[r2SCAN+rVV10] wurtzite-type Al0.75Sc0.25N with boron substituted on 2.08% of the cation sites, unstressed single-domain crystal, disorder represented by a single Al35Sc12BN48 quasirandom cell: clamped-ion piezoelectric constant e33 = -0.50 C/m², internal-strain part of the piezoelectric constant e33 = 2.77 C/m², clamped-ion elastic constant C33 = 391 GPa
[r2SCAN+rVV10] polar orthorhombic (Pca21) HfO2 with Ba on 3.12% of the cation sites and compensating vacancies on 1.56% of the O sites, biaxially strained (+1%) (001) film, one Hf31BaO63 special quasi-random supercell, monodomain state, direction 1 the long axis and direction 3 the polar axis, with P measured from fluorite: clamped-ion piezoelectric constant e33 = 0.56 C/m², internal-strain part of the piezoelectric constant e33 = -2.26 C/m², clamped-ion elastic constant C33 = 429 GPa
[r2SCAN+rVV10] ZrO2, polar orthorhombic Pca21 structure, O sublattice 1.56% vacant with no charge compensation, (111) thin film biaxially strained by 0%, Zr32O63 simulation cell, single-domain state, x_1 along the long axis, x_3 along P measured from fluorite: clamped-ion piezoelectric constant e33 = 0.67 C/m², internal-strain part of the piezoelectric constant e33 = -2.51 C/m², clamped-ion elastic constant C33 = 413 GPa
[r2SCAN+rVV10] wurtzite-type AlN with lutetium substituted on 8.33% of the cation sites, (0001) film, ε_xx = ε_yy = +1%, single SQS cell (Al44Lu4N48), single ferroelectric domain: clamped-ion piezoelectric constant e33 = -0.40 C/m², internal-strain part of the piezoelectric constant e33 = 2.32 C/m², clamped-ion elastic constant C33 = 425 GPa
[r2SCAN+rVV10] wurtzite AlN doped with Hf (6.25% of cation sites), charge-compensated by cation vacancies (2.08% of cation sites), (0001) film, ε_xx = ε_yy = +1%, single SQS cell (Al44Hf3N48), single ferroelectric domain: clamped-ion piezoelectric constant e33 = -0.40 C/m², internal-strain part of the piezoelectric constant e33 = 2.35 C/m², clamped-ion elastic constant C33 = 436 GPa
[r2SCAN+rVV10] GaN (wurtzite), Zn content 25% and Zr content 25% of cation sites, unstressed single-domain crystal, disorder represented by a single Ga24Zn12Zr12N48 quasirandom cell: clamped-ion piezoelectric constant e33 = -0.91 C/m², internal-strain part of the piezoelectric constant e33 = 3.65 C/m², clamped-ion elastic constant C33 = 369 GPa
[r2SCAN+rVV10] polar orthorhombic (Pca21) ZrO2 with La on 12.5% of the cation sites and compensating vacancies on 3.12% of the O sites, biaxially strained (0%) (001) film, one Zr28La4O62 special quasi-random supercell, monodomain state, direction 1 the long axis and direction 3 the polar axis, with P measured from fluorite (remark: the polar phase is strongly distorted): clamped-ion piezoelectric constant e33 = 0.42 C/m², internal-strain part of the piezoelectric constant e33 = -0.78 C/m², clamped-ion elastic constant C33 = 417 GPa
[r2SCAN+rVV10] polar orthorhombic (Pca21) HfO2, (001) thin film under +1% epitaxial strain, equal biaxial, single-domain, Cartesian 1 along the longest lattice vector, 3 along +P with fluorite as the zero of polarization: clamped-ion piezoelectric constant e33 = 0.60 C/m², internal-strain part of the piezoelectric constant e33 = -2.30 C/m², clamped-ion elastic constant C33 = 446 GPa
[r2SCAN+rVV10] wurtzite GaN with Gd on 16.7% of the cation sites, stress-free, one quasi-random Ga40Gd8N48 cell, single domain: clamped-ion piezoelectric constant e33 = -0.89 C/m², internal-strain part of the piezoelectric constant e33 = 2.10 C/m², clamped-ion elastic constant C33 = 388 GPa
[r2SCAN+rVV10] Gd,Ge-codoped polar orthorhombic (Pca2_1) ZrO2 with Gd on 12.5% and Ge on 6.25% of the cation sites and compensating vacancies on 3.12% of the O sites, zero stress, single Zr26Gd4Ge2O62 SQS, single domain, axis 1 ∥ long axis, axis 3 ∥ P (fluorite reference) (remark: the polar phase is strongly distorted; functionals disagree widely): clamped-ion piezoelectric constant e33 = 0.47 C/m², internal-strain part of the piezoelectric constant e33 = -1.12 C/m²
[r2SCAN+rVV10] wurtzite-type GaN with gadolinium substituted on 16.7% of the cation sites, (0001) film, ε_xx = ε_yy = -3%, single SQS cell (Ga40Gd8N48), single ferroelectric domain: clamped-ion piezoelectric constant e33 = -1.04 C/m², internal-strain part of the piezoelectric constant e33 = 1.58 C/m², clamped-ion elastic constant C33 = 425 GPa
[r2SCAN+rVV10] polar orthorhombic (Pca21) HfO2 with Ca on 6.25% of the cation sites and compensating vacancies on 3.12% of the O sites, biaxially strained (+2%) (001) film, one Hf30Ca2O62 special quasi-random supercell, monodomain state, direction 1 the long axis and direction 3 the polar axis, with P measured from fluorite: clamped-ion piezoelectric constant e33 = 0.49 C/m², internal-strain part of the piezoelectric constant e33 = -2.29 C/m², clamped-ion elastic constant C33 = 412 GPa